Formula & Space group & Method & Lowest optical phonon at the zone centre (negative if imaginary) [cm⁻¹] \\
\hline
CuAlSeTe & R3m, No. 160 & PET-OMat-S (machine-learned potential) & 37.37 \\